Calculated properties

At the r²SCANh level, ordered Cu2ZnSiTe0.5Se3.5 (Cc, monoclinic) (pair in the middle configuration) shows a calculated largest gap near E_F of 1.639 eV and a calculated HOMO-LUMO gap of 1.639 eV. At the EAM (force field) level, a (001)-oriented surface of Co7Ti2 (Fmmm, orthorhombic) (d_slab = 11.6 Å) shows a surface formation energy of 1.67 J/m^2. According to HISS, a (010)-oriented surface of O6SnTa2 (C2/m, monoclinic) (d_slab = 7.7 Å) (remark: doubtful: it includes the strain energy of another functional's geometry) has a surface formation energy of 0.59 J/m^2. According to rev-vdW-DF2, a (100)-oriented surface of ordered In0.2Al0.8Sb (I-4m2, tetragonal) (d_slab = 6.6 Å) has an electron affinity (EA) of 4.90 eV. At the DFT-HSE06 level, a (100)-oriented surface of CuTiZr (P4/nmm, tetragonal) (d_slab = 6.1 Å) shows a D(E) averaged from about 0.2 eV below to about 0.2 eV above E_F of 0.795 states/eV per atom. At the DFT-r2SCAN level, a (110)-oriented surface of BiHfZr (I4mm, tetragonal) (d_slab = 13.2 Å) shows an average nearest-neighbor distance ⟨d_NN⟩ of 3.016 angstrom, a film thickness t from the outermost nuclear positions of 11.36 angstrom and a smallest interatomic separation of 2.950 angstrom. At the r²SCAN+rVV10 level, phosphorus at the oxygen position (P_O) (4-fold site) in gamma-Ba4O9Ta2 (P63/m, hexagonal) (substituted fraction x = 1/18) shows a net spin magnetization integrated over the cell of 1 Bohr magnetons. According to DFT-HSE06, tellurium at the sulfur position (Te_S) (6-fold site) in BaMg2S3 (Immm, orthorhombic) (substituted fraction x = 1/27) has a ΔE_sub of 1.29 eV. At the r²SCAN+rVV10 level, chromium at the iron position (Cr_Fe) in Fe3Ga (Pm-3n, cubic) (substituted fraction x = 1/24) (remark: doubtful) shows a D(E) averaged from about 0.4 eV below to about 0.4 eV above E_F of 0.542 states/eV per atom, a spin polarization near E_F of -26.55 %, a net spin magnetization integrated over the cell of 55.16 Bohr magnetons and a largest local magnetic moment (spin contribution) of 2.753 Bohr magnetons. At the DFT-PBEsol level, a (100)-oriented surface of lithium superoxide (Pbca, orthorhombic) (d_slab = 7.7 Å) shows a work function Φ of 5.36 eV. At the DFT-PBEsol level, a (10-10)-oriented surface of In3La3Pt2 (P-62m, hexagonal) (d_slab = 13.5 Å) shows a D(E) averaged from about 0.2 eV below to about 0.2 eV above E_F of 0.709 states/eV per atom. At the DFT-PBEsol level, ordered AlP0.5As0.5 (I-42d, tetragonal) shows an elastic stiffness coefficient c13 of 60.32 GPa, an elastic stiffness coefficient c33 of 117.6 GPa, an elastic stiffness coefficient c44 of 55.41 GPa, a VRH Poisson's ratio of 0.273, a Vickers hardness predicted by an empirical model of 6.424 GPa and a longitudinal wave velocity of the polycrystalline aggregate of 6.657 km/s.